Simulation summary

crystal  space group  case  theory  result
InGaP2  R-3m  -  DFT-PBE  density of electronic states g(E) within roughly 0.2 eV on either side of the Fermi level 0.562 states/eV per atom; ⟨vF⟩ 6.653 10⁵ m/s
hcp Pb  P63/mmc  (0001) surface, 11.7 Å film  DFT-r2SCAN  density of electronic states g(E) within roughly 0.2 eV on either side of the Fermi level 0.501 states/eV per atom